Simulation summary

## N_O defect in melt-quenched amorphous InGaZnO₄ (quench rate: 270 K/ps), nearest neighbors of the original O atom: Ga (1.88 Å), In (2.08 Å), Zn (2.28 Å), In (2.36 Å), E_F = E_C, vs. ½N₂ and ½O₂
DD-PBE0 results
remark: a learned potential made the glass; not checked against measurements, and a related check on crystals missed; one site in one model; includes a lasting rearrangement of the glass
E_f (q = +1): 6.38 eV

## Cu(CH3N(CH3)CH2C(CH3)O)(dmap) adsorbed on Cu(111), dmap: 1-dimethylamino-2-propoxide
r2SCAN+rVV10//rev-vdW-DF2 results
remark: the same calculation in rev-vdW-DF2 missed its lab check
ΔE_form, energy zero set by solid Cu and CH₄, H₂O, NH₃ and H₂ gases: 9.32 eV

## cyclo-C(CC)CHCHCCHCH adsorption structure on Ru(101̄1)
optB88-vdW//rev-vdW-DF2 results
remark: the same calculation in rev-vdW-DF2 missed its lab check
formation energy relative to CH₄(g) and H₂(g): 7.56 eV

## H adatom on Rh(111) already carrying 4.0 CH species/nm², surface cell area 1.01 nm²
optB88-vdW//rev-vdW-DF2 results
remark: the same calculation in rev-vdW-DF2 missed its lab check on clean surfaces
E_f [reference species: H₂(g)]: -0.41 eV
change in adsorbate binding energy from the clean surface (positive = weakened, negative = strengthened): 0.05 eV

## Ti(CH₂)(CH₃) adsorbed on the Si-terminated TiSi(210) surface (b < c < a)
r2SCAN+rVV10//rev-vdW-DF2 results
remark: the same calculation in rev-vdW-DF2 missed its lab check
E_f [reference phases: Ti(s), CH₄(g), H₂(g)]: 1.06 eV

## Co(CH3NC(CH3)NCH2)(Me-amd) adsorbed on Al/Co-terminated CoAl(110), Me-amd: N,N'-dimethylacetamidinate
rev-vdW-DF2 results
remark: this method missed its lab check
E_f (vs. Co(s), CH₄(g), NH₃(g), H₂(g)): 7.39 eV

## additional O adatom on Mo(110) already carrying 10.7 O atoms/nm², surface cell area 1.12 nm²
rev-vdW-DF2 results
remark: this method missed its lab check on clean surfaces; the layer has a lower arrangement that the search missed
formation energy relative to H₂O(g) and H₂(g): -1.35 eV
change in adsorbate binding energy from the clean surface (positive = weakened, negative = strengthened): 0.47 eV

## SiHF adsorbed on Si-terminated NiSi2(111)
RPBE//rev-vdW-DF2 results
remark: the same calculation in rev-vdW-DF2 missed its lab check
E_form (ref. HF(g), SiH₄(g), H₂(g)): -0.98 eV

## nitrogen substituting for oxygen in amorphous In₂O₃, O site originally coordinated by three In at 2.09, 2.10 and 2.17 Å, Fermi level at the CBM, relative to ½N₂ and ½O₂
hybrid DFT (HSE06) results
remark: a learned potential made the glass; not checked against measurements, and a related check on crystals missed; one site in one model
E_f (q = +1): 5.46 eV
E_f (q = -1): 4.76 eV

## CH₃CH adsorbed on the Co (0001) facet
r2SCAN+rVV10//rev-vdW-DF2 results
remark: the same calculation in rev-vdW-DF2 missed its lab check
formation energy relative to CH₄(g) and H₂(g): 1.69 eV

## CH₃CH₂CH₂CH/Al₃Sc(111) with mixed Al/Sc termination
RPBE//rev-vdW-DF2 results
remark: the same calculation in rev-vdW-DF2 missed its lab check
formation energy relative to CH₄(g) and H₂(g): 3.38 eV

## Ti(NH)I₃/TiN(100) with mixed N/Ti termination
rev-vdW-DF2 results
remark: this method missed its lab check
E_f (vs. Ti(s), HI(g), NH₃(g), H₂(g)): -7.33 eV

## CH₂CH₂CH₂C adsorbed on the Ir (111) facet
optB88-vdW//rev-vdW-DF2 results
remark: the same calculation in rev-vdW-DF2 missed its lab check
formation energy relative to CH₄(g) and H₂(g): 2.26 eV

## AlHF/NiAl(110) with mixed Al/Ni termination
r2SCAN+rVV10//rev-vdW-DF2 results
remark: the same calculation in rev-vdW-DF2 missed its lab check
formation energy relative to Al(s) and HF(g): -2.50 eV

## hydrogen interstitial defect in a-In-Ga-O, In/Ga = 2/1, mean over 11 sites with 3 In around the hydroxyl's O, Fermi level at the conduction band minimum, against ½H2
hybrid DFT (HSE06) results
remark: a learned potential made the glass; not checked against measurements
E_f (q = +1): -0.93 eV

## SiHCH3 adsorbed on Ni(111)
rev-vdW-DF2 results
remark: this method missed its lab check
E_form (ref. CH₄(g), SiH₄(g), H₂(g)): -1.37 eV

## amorphous indium gallium oxide (3:1 In:Ga) with one O replaced by N, former O site (4 × In, originally 2.13, 2.21, 2.31, 2.64 Å), E_F at CB edge, vs. 1/2 N₂ and 1/2 O₂
DD-PBE0 results
remark: a learned potential made the glass; not checked against measurements, and a related check on crystals missed; a single hole may be bound too weakly; one site in one model
E_f (q = 0): 4.61 eV

## PH₂ adsorbed on the (110) facet of Mo₃Si with Si as the terminating layer
rev-vdW-DF2 results
remark: this method missed its lab check
formation energy relative to PH₃(g) and H₂(g): -1.08 eV

## molybdenum hemicarbide (Mo₂C) [Pbcn], neutral missing Mo atom
PBEsol on r2SCAN geometries results
remark: not checked against measurements
formation energy relative to bulk Mo: 2.93 eV

## CH adsorbed on tetragonal MoSi₂(110) with mixed Mo/Si termination
r2SCAN+rVV10//rev-vdW-DF2 results
remark: the same calculation in rev-vdW-DF2 missed its lab check
formation energy relative to CH₄(g) and H₂(g): 0.25 eV

## interstitial O in amorphous Ga-Zn oxide (Ga:Zn = 5:1), at a site where it rests at charge 0 as a peroxide ion, with O bonded to Ga at 1.87 Å, and O bonded to Ga at 1.87 Å, Ga at 2.11 Å, Fermi level at the conduction band minimum, against ½O2
hybrid DFT (HSE06) results
remark: a learned potential made the glass; not checked against measurements, and a related check on crystals missed; a single hole may be bound too weakly; one site in one model; includes a lasting rearrangement of the glass
E_f (q = -1): -0.16 eV

## CH₂C(CH₂)NC(CH₂)N on Ni-terminated δ-Ni₂Si(100), indexed with b < a < c
RPBE//rev-vdW-DF2 results
remark: the same calculation in rev-vdW-DF2 missed its lab check
E_form (ref. CH₄(g), NH₃(g), H₂(g)): 8.65 eV

## a-InGaZnO (In:Ga:Zn = 2:1:2) with one O atom replaced by N, parent site O, CN = 4: Ga 1.82 Å, In 2.17 Å, In 2.27 Å, In 2.31 Å, Fermi level: CBM, references: ½N₂, ½O₂
DFT (r2SCAN) results
remark: a learned potential made the glass; not checked against measurements, and a related check on crystals missed; a single hole may be bound too weakly; one site in one model
E_f (q = 0): 4.67 eV

## N on O's site in amorphous In-Ga-Zn oxide (In:Ga:Zn = 3:2:1), at an O site originally bonded to Ga at 1.89 Å, Zn at 1.94 Å, In at 2.18 Å, In at 2.49 Å, Fermi level at the conduction band minimum, against ½N2 and ½O2
HISS results
remark: a learned potential made the glass; not checked against measurements, and a related check on crystals missed; a single hole may be bound too weakly; one site in one model
E_f (q = 0): 4.82 eV

## interstitial F in amorphous In-Zn oxide (In:Zn = 1:2), at a site where it rests at charge -1 as a fluoride ion, with F bonded to Zn at 1.97 Å, Zn at 2.05 Å, Zn at 2.40 Å, Fermi level at the conduction band minimum, against ½F2
DD-PBE0 results
remark: a learned potential made the glass; not checked against measurements; one site in one model
E_f (q = -1): -3.14 eV

## SiCl2N(CH3)2 adsorbed on Si-terminated tetragonal WSi2(112)
optB88-vdW//rev-vdW-DF2 results
remark: the same calculation in rev-vdW-DF2 missed its lab check
formation energy, gas references CH₄, NH₃, SiH₄, HCl and H₂: -2.09 eV

## TaBr₂ adsorbed on the N-terminated (101̄1) surface of ε-TaN
optB88-vdW//rev-vdW-DF2 results
remark: the same calculation in rev-vdW-DF2 missed its lab check
E_f [reference phases: Ta(s), HBr(g), H₂(g)]: -3.83 eV

## adsorbed cyclo[CH(SiCl)CHCHCHCH] on the Ru/Si-terminated CsCl-type RuSi(110) surface
r2SCAN+rVV10//rev-vdW-DF2 results
remark: the same calculation in rev-vdW-DF2 missed its lab check
ΔE_form (ref. HCl(g), SiH₄(g), CH₄(g), H₂(g)): 3.75 eV

## Ti(CH3CH(CH2)O)(CH3CH(CH3)O) adsorbed on Si/Ti-terminated C54-TiSi2(131) (axes a < b < c)
r2SCAN+rVV10//rev-vdW-DF2 results
remark: the same calculation in rev-vdW-DF2 missed its lab check
E_f (vs. Ti(s), CH₄(g), H₂O(g), H₂(g)): -0.24 eV

## Cu(CH3CH(CH2)CH3) adsorbed on Al-terminated θ-CuAl2(001)
r2SCAN+rVV10//rev-vdW-DF2 results
remark: the same calculation in rev-vdW-DF2 missed its lab check
E_f [reference phases: Cu(s), CH₄(g), H₂(g)]: 2.83 eV

## atomic O on the mixed Co/Si-terminated CoSi(100) surface
rev-vdW-DF2 results
remark: this method missed its lab check
formation energy relative to H₂O(g) and H₂(g): -0.44 eV

## amorphous indium gallium oxide (1:2 In:Ga) with one O replaced by Cl, O site originally coordinated by three Ga at 1.86, 1.87 and 2.06 Å, Fermi level at the CBM, relative to ½Cl₂ and ½O₂
HISS results
remark: a learned potential made the glass; not checked against measurements; one site in one model; includes a lasting rearrangement of the glass
E_f (q = +1): 1.87 eV
E_f (q = -1): 3.11 eV